DFT results

With evGW@r²SCAN, we obtain for B3N2P (C222) a calculated Eg^dir of 2.815 eV.